Simulation summary

[GGA-PBEsol] CuAuSn, (001) film, about 13 Å thick ({001} on the underlying tetragonal axes), with Pb for the outermost Sn: average nearest-neighbour interatomic distance = 2.703 Å, geometric thickness (center to center of the outermost atoms) = 11.09 Å, distance from a substituted site to the nearest host atom in the film = 2.972 Å
[rSCAN] CsGaS2-mC16 (C2/c), neutral Cs interstitial, 32-atom cell: total spin magnetic moment of the cell = 1.001 Bohr magnetons, largest single-site spin moment (m_max) = 0.255 Bohr magnetons
[optB86b-vdW] rock-salt InN (Fm-3m, No. 225), (110) surface plane, d_slab = 11.5 Å: calculated band-gap energy = 0.0 eV; vs measured: bulk InN (wurtzite, P63mc): band gap = 0.7 eV (298 K, approximate)
[HSE06@PBE] Zn6SeTe5 (P3m1, No. 156), neutral missing Te atom (site 1 of 5), 36 atoms/cell: calculated width of the largest electronic gap close to E_F = 1.439 eV, calculated electronic gap between occupied and empty levels = 1.439 eV
[GGA-PBEsol] IrCo2CuAl4 (R-3m, No. 166), Ag atom occupying a Cu lattice site, on 1 of 4 sublattice sites (remark: doubtful): N(E) within ~0.4 eV of E_F = 0.467 states/eV per atom
[DFT-LDA] Sb2Te3 (R-3m, No. 166), two-dimensional crystal, thickness of 2 layers: E_vac − E_CBM = 4.4 eV
[r2SCAN meta-GGA] Y4SbAsS3 (P-6m2, No. 187) (remark: doubtful: differences from other cells or methods may come from unequal k-meshes, smearings or other settings): bulk modulus K = 67 GPa
[GGA-PBE] B2 LiAg, (110) surface plane, d_slab = 11.2 Å: average nearest-neighbour interatomic distance = 2.708 Å, slab thickness d between the centres of the outermost atoms = 9.271 Å, closest atom–atom distance = 2.645 Å
[optB88-vdW] HfTe2 (C2/m, No. 12): V/N = 32 A^3/atom
[DFT-LDA] Ni, (111) surface plane, d_slab = 8.1 Å: net magnetic moment μ = 0.6 μB/atom
[GGA-PBEsol] Mg2CdZn3O6 (Cm, No. 8): ΔH_f = -1.8 eV per atom
[HSE06@PBE] Ga6P5As (Pmm2, No. 25): calculated width of the largest electronic gap close to E_F = 2.104 eV, calculated electronic gap between occupied and empty levels = 2.104 eV
[PW91] fcc Fe, (001) surface plane, d_slab = 3.5 Å (remark: not the ground state): net magnetic moment μ = 2.8 μB/atom
[r²SCAN+D3(BJ)] ordered HfS0.5Se1.5 (P3m1, No. 156), P atom occupying a S lattice site, on 1 of 4 sublattice sites (remark: doubtful): ΔE_sub = 2.7 eV
[HSE06@PBE] GeCSi6O16 (P-4, No. 81): calculated band-gap energy = 7.3 eV
[HSE06@PBE] BaAg2SnSe4 (I222), (010) surface, 7.7 Å film: VBM depth below vacuum = 6.3 eV